Calculated properties

[B3LYP-D4/C-PCM with 12 explicit outer waters] [Zr(H2PO4)(OH)(H2O)6]²⁺ complex in water, dodecahedral, singlet, ligand bound by 1 phosphoryl O, protonated at phosphoryl O ×2; ligand, in any protonation state: phosphate: average distance from zirconium to the bound phosphoryl oxygen = 2.072 angstrom, ⟨r(Zr–OOH)⟩ = 2.055 angstrom, average Zr–Ow bond distance = 2.307 angstrom, hydrogen-bond number NHB (donor: solute, acceptor: outer waters) = 12, number of H-bonds accepted by the solute from the outer waters = 4
[scalar-relativistic LDA] single gas-phase pair of neutral He and F atoms, lowest electronic state found, head-on collision, by centre-of-mass energy (remark: not checked against measurements): r_min at 1000 eV = 0.1307 angstrom, r_min at 3000 eV = 0.0605 angstrom